With DFT (r2SCAN), we obtain for epsilon-Cu3Sn [Pmmn] (under uniaxial strain of -1.2% in the [010] direction) a density of electronic states g(E) within roughly 0.2 eV on either side of the Fermi level of 0.261 states/eV per atom, a strain energy of 0.651 meV/atom and a uniaxial stress σ (positive in tension) of -1.078 GPa.

With revTPSS, we obtain for Ta5Ru [Cmmm] (+1.5% shear strain between [010] and [100]) a density of electronic states g(E) within roughly 0.2 eV on either side of the Fermi level of 0.763 states/eV per atom.

Calculations on FeRuPt4Ni4 [P4mm] with HSEsol yield a density of electronic states g(E) within roughly 0.2 eV on either side of the Fermi level of 0.419 states/eV per atom, a DOS spin polarization near E_F of -20.69 % and a largest single-site spin moment (m_max) of 3.401 μB.

With DFT (r2SCAN), we obtain for TiAl3-type Pd3In (under uniaxial strain of -3% in the [100] direction) a density of electronic states g(E) within roughly 0.2 eV on either side of the Fermi level of 0.420 states/eV per atom, a Fermi velocity averaged over the Fermi surface of 6.420 10⁵ m/s, a strain energy of 4.361 meV/atom and a uniaxial stress σ (positive in tension) of -2.684 GPa.

With HISS+SOC, we obtain for NbV2Si [Ama2] a density of electronic states g(E) within roughly 0.2 eV on either side of the Fermi level of 0.601 states/eV per atom.

Calculations on Ru2RhNi2Ga5 [R-3m] with DFT (LDA) yield a density of electronic states g(E) within roughly 0.2 eV on either side of the Fermi level of 0.408 states/eV per atom.

Calculations on Au5Ag4Sb [P3m1] (at 4 GPa) with optB88-vdW yield a density of electronic states g(E) within roughly 0.2 eV on either side of the Fermi level of 0.260 states/eV per atom.

Calculations on ZrW2NbC4 [C2/m] (+0.8% (001) biaxial strain) with AM05 yield a density of electronic states g(E) within roughly 0.2 eV on either side of the Fermi level of 0.277 states/eV per atom.

Calculations on LaAu2Hg2 [I4/mmm] with WC yield a density of electronic states g(E) within roughly 0.2 eV on either side of the Fermi level of 0.509 states/eV per atom.

Calculations on PdNi2CoIn2 [Cmmm] with DFT (r2SCAN) yield a density of electronic states g(E) within roughly 0.2 eV on either side of the Fermi level of 0.686 states/eV per atom, a DOS spin polarization near E_F of -43.03 % and a largest single-site spin moment (m_max) of 2.335 μB.

Calculations on ZrSi2-type hafnium digermanide with DFT (LDA) yield a density of electronic states g(E) within roughly 0.2 eV on either side of the Fermi level of 0.292 states/eV per atom.

Calculations on HfPtS3Te [P3m1] (in the TiPtS3Te lattice) with rev-vdW-DF2 yield a density of electronic states g(E) within roughly 0.2 eV on either side of the Fermi level of 0.231 states/eV per atom.